First-principles data

otherwise H-covered Si(001)-2×1, with its top three layers of Ge, reaction Cl* + H* → HCl(g) (recombinative desorption; both atoms leave one Ge atom) with both atoms from the first of two neighbouring top atoms that aren't dimerised (GeH-Cl and GeH-H), 2.36 nm² cell
functional: transition-state theory on rev-vdW-DF2//r2SCAN+rVV10
remark: r2SCAN+rVV10 missed its lab check on barriers
log10 of the rate constant in s⁻¹ at 400 °C: 2.5
log10 of the rate constant in s⁻¹ at 600 °C: 5.1
log10 of the rate constant in s⁻¹ at 800 °C: 6.8
log10 of the rate constant in s⁻¹ at 1000 °C: 7.9

otherwise adsorbate-free Si(001)-(2×1), reaction AsH* → As* + H* (decomposition of an adsorbed fragment; the group's H moves to a surface Si atom that is three or more bonds from its site) bridging neighbouring atoms of two dimers in one row (Si and Si), 2.36 nm² cell
functional: transition-state theory on RPBE//r2SCAN+rVV10
remark: r2SCAN+rVV10 missed its lab check on barriers; the path was followed in a higher electronic state; the reference surface relaxed to a lower form
log10 of the rate constant in s⁻¹ at 400 °C: 4.9
log10 of the rate constant in s⁻¹ at 600 °C: 6.8
log10 of the rate constant in s⁻¹ at 800 °C: 8.1
log10 of the rate constant in s⁻¹ at 1000 °C: 8.9

otherwise hydrogen-terminated 4H-SiC(000-1) surface with steps one bilayer high, reaction NH2* → NH* + H* (decomposition of an adsorbed fragment; the group's H moves to a surface Si atom that is two bonds from its site) at two neighbouring atoms of a step's edge (Si-NH2 and bare Si), 2.62 nm² cell
functional: transition-state theory on r2SCAN+rVV10
remark: this method missed its lab check on barriers
log10 of the rate constant in s⁻¹ at 1100 °C: 6.8
log10 of the rate constant in s⁻¹ at 1350 °C: 7.8
log10 of the rate constant in s⁻¹ at 1600 °C: 8.5

OH-terminated amorphous SiO2 (4.1 OH/nm²), reaction O-H* + O-Hf(NEt2)3* → (O)2Hf(NEt2)2* + HNEt2 (later ligand exchange; following O-H* + Hf(NEt2)4 → O-Hf(NEt2)3* + HNEt2; the grafted Hf is bonded to one O of the surface), 1.45 nm² cell
functional: transition-state theory on HSE06-D3(BJ)//r2SCAN+rVV10
remark: r2SCAN+rVV10 missed its lab check on barriers; may be largely strain; one patch of a glass that a learned potential made
log10 of the rate constant in s⁻¹ at 100 °C: 10.5
log10 of the rate constant in s⁻¹ at 200 °C: 10.9
log10 of the rate constant in s⁻¹ at 300 °C: 11.2
log10 of the rate constant in s⁻¹ at 400 °C: 11.4

otherwise clean Si(001)-2×1, with one P atom in the nearest like top site that isn't bonded to the site, reaction GeH3* → GeH2* + H* (decomposition of an adsorbed fragment; the group's H moves to a surface Si atom that is three or more bonds from its site, and its Ge atom bonds to a surface P atom that is two bonds from its site) at the two atoms of one dimer (Si-GeH3 and Si-H), 2.36 nm² cell
functional: transition-state theory on rev-vdW-DF2//r2SCAN+rVV10
remark: r2SCAN+rVV10 missed its lab check on barriers; a bare dimer is flat rather than buckled in some state; a spin crossing wasn't calculated; a structure isn't fully relaxed; its electronic state is in doubt
log10 of the rate constant in s⁻¹ at 400 °C: 7.7
log10 of the rate constant in s⁻¹ at 600 °C: 8.8
log10 of the rate constant in s⁻¹ at 800 °C: 9.5
log10 of the rate constant in s⁻¹ at 1000 °C: 10.0

β-Si3N4(0001) surface with 6.0 NH2/nm² and 6.0 NH/nm², reaction N-H* + SiH(NMe2)3 → N-Si(NMe2)3* + H2 (first ligand exchange), 1.50 nm² cell
functional: transition-state theory on ωB97M-V//r2SCAN+rVV10
remark: r2SCAN+rVV10 missed its lab check on barriers
log10 k (s⁻¹) for barrier crossing from the adsorbed state, 100 °C: -14.8
log10 k (s⁻¹) for barrier crossing from the adsorbed state, 200 °C: -9.1
log10 k (s⁻¹) for barrier crossing from the adsorbed state, 300 °C: -5.3
log10 k (s⁻¹) for barrier crossing from the adsorbed state, 400 °C: -2.7